DFT results

With r2SCAN meta-GGA, we obtain for Br trapped at a vacancy in Pd (space group Fm-3m) (Br next to 12 Pd) (remark: run without spin, though r2SCAN would give the crystal moments) a shortest Br-Pd distance of 2.81 Å and a distance of Br from the nearest ideal Pd site (a vacated one) of 0.00 Å.